Computed values

formula; case; functional; remark; zero-point energy [eV]
gaseous WF5(NiPr2)⁻; doublet, anion of: (diisopropylamido)pentafluorotungsten; ωB97X-D3(BJ); -; 5.640
gaseous SeH(OSiMe3); name: hydrido(trimethylsiloxo)selenium; ωB97X-D3(BJ); -; 3.369
gaseous Mo(CO)4(py)⁻; doublet, anion of: tetracarbonyl(pyridine)molybdenum; ωB97X-D3(BJ); -; 3.343
gaseous MnCp(C2Me2)(CO)⁻; quartet, anion of: (2-butyne)(carbonyl)(cyclopentadienyl)manganese; ωB97X-D3(BJ); a ground state's spin is unsure; 4.775
gaseous Te(OiPr)2⁺; doublet, cation of: diisopropoxotellurium; ωB97X-D3(BJ); -; 5.375
gaseous GaCl2(hmds)⁺; doublet, cation of: (bis(trimethylsilyl)amido)dichlorogallium; ωB97X-D3(BJ); -; 6.322
gaseous BCl2(NiPr2)⁻; doublet, anion of: dichloro(diisopropylamino)borane; ωB97X-D3(BJ); the ion is at best metastable; 5.461
gaseous SbMe2Ph; name: dimethyl(phenyl)antimony; ωB97X-D3(BJ); -; 4.478
gaseous WO2(NEt2)2; name: bis(diethylamido)dioxotungsten; ωB97X-D3(BJ); -; 7.802
gaseous Ru(PF3)5; name: pentakis(trifluorophosphine)ruthenium; ωB97X-D3(BJ); -; 1.516
gaseous SbH2(NiPr2); name: (diisopropylamido)dihydridoantimony; ωB97X-D3(BJ); -; 5.722
gaseous P(OH)(OiPr)2⁺; doublet, cation of: hydroxydiisopropoxyphosphine; ωB97X-D3(BJ); -; 5.833